Simulation summary

Task: estimate the r2SCAN result for ruthenium oxide (RuO2) in P4_2/mnm (rutile-type structure, in shear on (010) along [001], other stresses relaxed) (remark: this method missed its lab check; run without spin, though a magnetic state lies lower at the highest stress; in r2SCAN an instability sets in before the peak).
Answer: theoretical shear strength normalised by the shear modulus 0.234